DFT results

Q: What does DFT-HSE06 give for SrAu3Al2 [Pnma, no. 62] (relaxed using the r2SCAN functional, b the shortest axis and a the longest)?
A: The ballistic conductance per area (across the (111) plane) is 0.355 ×10¹⁵ S/m².

Task: estimate the rev-vdW-DF2 result for SiClI adsorbed on Si-terminated MnP-type RhSi(011) (axes b < a < c) (remark: this method missed its lab check).
Answer: formation energy (against HCl(g), SiH4(g), HI(g) and H2(g)) -3.06 eV